Computed values

CaSrSi (Pnma), temperature: 900, doping: 20 by r²SCAN → complexity factor with 10²⁰ electrons per cm³ at 900 K 1.4, ratio of the best axis's peak power factor with electrons at 900 K to the worst axis's at that doping 1.7, complexity factor with 10²⁰ holes per cm³ at 900 K 1.4, ratio of the best axis's peak power factor with holes at 900 K to the worst axis's at that doping 4.4, two-signed Seebeck coefficient at 900 K -16 μV/K